DFT results

Compound  Case  Functional  Remark  Initial-state ΔBE(O 1s) vs. the O mean in the defect-free film [eV]  Initial-state O 1s core-level binding energy shift relative to the same atom in the defect-free structure [eV]
a-InGaZnO₄  O atom (bonded to 3 Ga; 3.78 Å from the defect) at interstitial H (charge -1; as H on metal; nearest metals In at 2.1 Å, In at 2.1 Å, Zn at 2.7 Å, Ga at 2.7 Å and In at 2.7 Å)  DFT-r2SCAN  not checked against measurements; a learned potential made the glass; usually not the lowest form at this charge; without the cell's charged background, about 0.2 eV higher per unit of positive charge; with the core hole its sign may differ  0.01  -0.07